First-principles data

Crystal, Symmetry, Method, Result
PbSr3Te4, Pmmm, r2SCAN+rVV10, principal component of the electric field gradient at the lead site 1.03 ×10²¹ V/m²; electric field gradient asymmetry η at the lead nucleus 0.83
B2Ru5Sc2Sn, P4/mbm, DFT (r2SCAN), principal component of the electric field gradient at the boron site 0.20 ×10²¹ V/m²; electric field gradient asymmetry η at the boron nucleus 0.59; absolute value of eQV_zz/h at the boron nucleus 0.196 MHz; highest pure quadrupole resonance frequency of boron 0.104 MHz
O12TiTl2W3, C2, DFT (r2SCAN), principal component of the electric field gradient at the thallium site -12.3 ×10²¹ V/m²; electric field gradient asymmetry η at the thallium nucleus 0.85; principal component of the electric field gradient at the titanium site -1.11 ×10²¹ V/m²; electric field gradient asymmetry η at the titanium nucleus 1; absolute value of eQV_zz/h at the titanium nucleus 6.63 MHz; highest pure quadrupole resonance frequency of titanium 1.27 MHz
As3Ca2Rh4Ti, P-4m2, DFT (r2SCAN), principal component of the electric field gradient at the calcium site -0.67 ×10²¹ V/m²; electric field gradient asymmetry η at the calcium nucleus 0.39; absolute value of eQV_zz/h at the calcium nucleus 0.664 MHz; highest pure quadrupole resonance frequency of calcium 0.140 MHz; principal component of the electric field gradient at the titanium site 0.71 ×10²¹ V/m²; electric field gradient asymmetry η at the titanium nucleus 0.00
Na2Mg2O3, P21/c, DFT (r2SCAN), principal component of the electric field gradient at the sodium site 2.15 ×10²¹ V/m²; electric field gradient asymmetry η at the sodium nucleus 0.13; absolute value of eQV_zz/h at the sodium nucleus 5.42 MHz; highest pure quadrupole resonance frequency of sodium 2.72 MHz; principal component of the electric field gradient at the magnesium site 1.74 ×10²¹ V/m²; electric field gradient asymmetry η at the magnesium nucleus 0.49
CsTlCaCl6, P312, r2SCAN+rVV10, principal component of the electric field gradient at the calcium site 0.39 ×10²¹ V/m²; electric field gradient asymmetry η at the calcium nucleus 0.00; absolute value of eQV_zz/h at the calcium nucleus 0.384 MHz; highest pure quadrupole resonance frequency of calcium 0.082 MHz; principal component of the electric field gradient at the chlorine site 12.3 ×10²¹ V/m²; electric field gradient asymmetry η at the chlorine nucleus 0.32
Cr2SeTe2, R-3m, r2SCAN+rVV10, principal component of the electric field gradient at the chromium site 0.40 ×10²¹ V/m²; electric field gradient asymmetry η at the chromium nucleus 0.00; absolute value of eQV_zz/h at the chromium nucleus 1.46 MHz; highest pure quadrupole resonance frequency of chromium 0.732 MHz; principal component of the electric field gradient at the tellurium site -11.9 ×10²¹ V/m²; electric field gradient asymmetry η at the tellurium nucleus 0.00
Sr2Ti2Sb2OF2, I4/mmm, DFT (r2SCAN), principal component of the electric field gradient at the strontium site 1.33 ×10²¹ V/m²; electric field gradient asymmetry η at the strontium nucleus 0.08; absolute value of eQV_zz/h at the strontium nucleus 9.83 MHz; highest pure quadrupole resonance frequency of strontium 1.64 MHz; principal component of the electric field gradient at the titanium site 6.30 ×10²¹ V/m²; electric field gradient asymmetry η at the titanium nucleus 0.05
As4HfNi3PdZr2, Pm, DFT (r2SCAN), principal component of the electric field gradient at the hafnium site -13.1 ×10²¹ V/m²; electric field gradient asymmetry η at the hafnium nucleus 1; absolute value of eQV_zz/h at the hafnium nucleus 1067 MHz; highest pure quadrupole resonance frequency of hafnium 204 MHz
Cl2O2ScV, Pmm2, r2SCAN+U+rVV10, principal component of the electric field gradient at the scandium site -3.28 ×10²¹ V/m²; electric field gradient asymmetry η at the scandium nucleus 0.29; absolute value of eQV_zz/h at the scandium nucleus 17.5 MHz; highest pure quadrupole resonance frequency of scandium 3.71 MHz; principal component of the electric field gradient at the vanadium site -6.90 ×10²¹ V/m²; electric field gradient asymmetry η at the vanadium nucleus 0.45
In3La3PdRh2, P-62m, DFT (r2SCAN), principal component of the electric field gradient at the lanthanum site 6.43 ×10²¹ V/m²; electric field gradient asymmetry η at the lanthanum nucleus 0.81; absolute value of eQV_zz/h at the lanthanum nucleus 32.0 MHz; highest pure quadrupole resonance frequency of lanthanum 6.38 MHz; principal component of the electric field gradient at the rhodium site 12.5 ×10²¹ V/m²; electric field gradient asymmetry η at the rhodium nucleus 0.00
C14H19NO5S, P21, r2SCAN+rVV10, principal component of the electric field gradient at the nitrogen site -10.8 ×10²¹ V/m²; electric field gradient asymmetry η at the nitrogen nucleus 0.36; absolute value of eQV_zz/h at the nitrogen nucleus 5.35 MHz; highest pure quadrupole resonance frequency of nitrogen 4.49 MHz; principal component of the electric field gradient at the sulfur site 6.05 ×10²¹ V/m²; electric field gradient asymmetry η at the sulfur nucleus 0.56
Br8InK3Tl4, R-3m, r2SCAN+rVV10, principal component of the electric field gradient at the potassium site 0.045 ×10²¹ V/m²; electric field gradient asymmetry η at the potassium nucleus 0.69; absolute value of eQV_zz/h at the potassium nucleus 0.066 MHz; highest pure quadrupole resonance frequency of potassium 0.036 MHz; principal component of the electric field gradient at the indium site 0.182 ×10²¹ V/m²; electric field gradient asymmetry η at the indium nucleus 0.00
AlPoSi, R-3m, r2SCAN+rVV10, principal component of the electric field gradient at the aluminum site -3.48 ×10²¹ V/m²; electric field gradient asymmetry η at the aluminum nucleus 0.00; absolute value of eQV_zz/h at the aluminum nucleus 12.4 MHz; highest pure quadrupole resonance frequency of aluminum 3.71 MHz; principal component of the electric field gradient at the silicon site -2.41 ×10²¹ V/m²; electric field gradient asymmetry η at the silicon nucleus 0.00
Ag6Ba2La, P6/mmm, DFT (r2SCAN), principal component of the electric field gradient at the barium site 4.63 ×10²¹ V/m²; electric field gradient asymmetry η at the barium nucleus 0.00; absolute value of eQV_zz/h at the barium nucleus 26.4 MHz; highest pure quadrupole resonance frequency of barium 13.2 MHz; principal component of the electric field gradient at the lanthanum site -3.36 ×10²¹ V/m²; electric field gradient asymmetry η at the lanthanum nucleus 0.00
Au2Ba8PPd, P2/m, DFT (r2SCAN), principal component of the electric field gradient at the phosphorus site 0.24 ×10²¹ V/m²; electric field gradient asymmetry η at the phosphorus nucleus 0.79